Calculated properties

NbCoB4 in Cmmm, no. 65 / DFT-PBEsol / density: 6.61 g/cm³ / energy above competing phases: 104 meV/atom / states at Fermi level: 0.27 per eV per atom
DyCu2Si2 in P-3m1, no. 164 / DFT-r2SCAN / density: 6.50 g/cm³ / energy above competing phases: 365 meV/atom / states at Fermi level: 0.50 per eV per atom
MgCrTe2 in P-3m1, no. 164 / DFT-r2SCAN / density: 5.50 g/cm³ / cohesive energy: 3.06 eV/atom / states at Fermi level: 0.472 per eV per atom
NiFeF4 in Cmmm, no. 65 / r2SCAN+U / density: 4.52 g/cm³ / energy above competing phases: 9 meV/atom
Mg5Ag2Sb4 in P-42m / DFT-r2SCAN / density: 4.71 g/cm³ / energy above competing phases: 53 meV/atom / cohesive energy: 2.56 eV/atom
RbSbF4 in Ama2, no. 40 / DFT-r2SCAN / density: 4.22 g/cm³ / energy above competing phases: -7 meV/atom / cohesive energy: 3.87 eV/atom
NiIrO4 in Cmmm, no. 65 / DFT-r2SCAN / density: 8.59 g/cm³ / energy above competing phases: 3 meV/atom / cohesive energy: 4.82 eV/atom / states at Fermi level: 0.26 per eV per atom
SrB2O4 in R-3c, no. 167 / r2SCAN+rVV10 / density: 3.39 g/cm³ / energy above competing phases: 36 meV/atom / cohesive energy: 6.60 eV/atom
MgNiP2O7 in P21, no. 4 / r2SCAN+U / density: 3.24 g/cm³ / energy above competing phases: 43 meV/atom
IrSCl in P63mc / vdW-DF-cx / density: 7.34 g/cm³ / energy above competing phases: 62 meV/atom
Ta4C3 in C2/m, no. 12 / DFT-r2SCAN / density: 14.61 g/cm³ / energy above competing phases: 22 meV/atom / cohesive energy: 8.46 eV/atom / states at Fermi level: 0.35 per eV per atom
SeO2 in P41212, no. 92 / r2SCAN+rVV10 / density: 4.41 g/cm³ / energy above competing phases: 53 meV/atom / cohesive energy: 3.50 eV/atom; vs measured: SeO2 (selenolite, tetragonal, P42/mbc): density = 4.161 g/cm³ (299 K, X-ray diffraction)
GeO2 in P-31m / DFT-r2SCAN / density: 6.34 g/cm³ / energy above competing phases: 125 meV/atom / cohesive energy: 4.88 eV/atom; vs measured: GeO2 (phase not stated): cohesive energy = 5.01 eV per atom (heats of formation); GeO2 (tetragonal, P42/mnm): density = 6.239 g/cm³ (298 K)
CaAlO(BO3) in C2/c / DFT-r2SCAN / density: 2.60 g/cm³ / energy above competing phases: 11 meV/atom / cohesive energy: 6.46 eV/atom
Pt2Cu in P-3m1, no. 164 / optB86b-vdW / density: 17.57 g/cm³ / energy above competing phases: 30 meV/atom / states at Fermi level: 1.06 per eV per atom
ordered GaSb0.75P0.25 in I-42m, no. 121 / DFT-r2SCAN / density: 5.31 g/cm³ / energy above competing phases: 31 meV/atom / cohesive energy: 3.07 eV/atom
TiSnGe2Se6 in R3, no. 146 / optB88-vdW / density: 5.04 g/cm³ / energy above competing phases: 38 meV/atom
CuPdO3 in P-1, no. 2 / r2SCAN+U / density: 6.87 g/cm³ / energy above competing phases: 25 meV/atom
Be3BAs4 in I-42m / DFT-r2SCAN / density: 4.33 g/cm³ / energy above competing phases: 240 meV/atom / cohesive energy: 3.60 eV/atom / states at Fermi level: 0.38 per eV per atom
Sr7CaTa6V2O24 in R32 / DFT-r2SCAN / density: 7.24 g/cm³ / energy above competing phases: 41 meV/atom / cohesive energy: 6.68 eV/atom / states at Fermi level: 0.13 per eV per atom
Tl2In in P63/mmc, no. 194 / optB86b-vdW / density: 10.07 g/cm³ / energy above competing phases: 8 meV/atom / states at Fermi level: 0.44 per eV per atom
Mn2Ti3GeO12 in Cmm2 / r2SCAN+U / density: 4.84 g/cm³
Sr15LaBi12Br4 in C2221, no. 20 / r2SCAN+rVV10 / density: 6.20 g/cm³ / energy above competing phases: 96 meV/atom / cohesive energy: 3.45 eV/atom
ZrTi3N3 in C2/m / DFT-r2SCAN / density: 5.65 g/cm³ / energy above competing phases: 27 meV/atom / states at Fermi level: 0.46 per eV per atom